Calculated properties

RhSi in Pnma, vacancy-mediated migration of Sc, substitutional on the Rh site, paired with a Rh vacancy, b < a < c setting / RPBE on r2SCAN geometries (remark: not checked against measurements) / Eb(solute–vacancy), with Eb > 0 for attraction 0.43 eV
homogeneous gas-phase step Cu(2,4-pentanedionate)2 + NH2 ⟶ Cu(CH3C(O)CHC(CH2)O)(2,4-pentanedionate) + NH3, acac: acetylacetonate / ωB97M-V//ωB97X-D3(BJ) (remark: this method missed its lab check on activation energies) / transition-state enthalpy relative to the separated reactants at 298 K for the triplet pathway 27.6 kJ/mol
hydroxylated monoclinic HfO2 (-111) facet with 2.3 terminal OH and 2.3 μ-OH groups per nm², C atom (in C7H11NZr; bonded to H, 2 C and Zr; one of 5 alike) of the adsorbed product of the step O-H* + O-Zr(C5H5)(NMe2)2* → (O)2Zr(C5H5)(NMe2)* + HNMe2 (earlier: ZrCp(NMe2)3 binds at O-H and loses NMe2 as HNMe2), surface concentration Γ = 0.76 nm⁻² / r2SCAN ΔSCF on r2SCAN+rVV10 geometries (remark: not checked against measurements; the product may have lower forms) / shift in C 1s binding energy relative to the C with H, 2 C and Zr neighbours in gaseous ZrCp(NMe2)3 -0.45 eV / initial-state part of the C 1s shift (relative to C bonded to H, 2 C and Zr in gaseous ZrCp(NMe2)3) 0.42 eV / final-state (screening) part of the C 1s shift (relative to C bonded to H, 2 C and Zr in gaseous ZrCp(NMe2)3) -0.87 eV
cubic O3Y2 in Ia-3, Si–N defect pair (Si_Y–N_O), charge +3, C1 symmetry, atom: the defect's N, with 1 O, 1 Si and 1 Y as neighbours / r2SCAN / Einstein wavenumber ν̃_E in the stiffest direction with the remaining atoms held fixed 748 cm-1 / middle principal Einstein frequency of the atom with the rest of the lattice held fixed 653 cm-1 / Einstein-oscillator wavenumber ν̃_E for one atom vibrating along its axis of smallest force constant in an otherwise rigid lattice 319 cm-1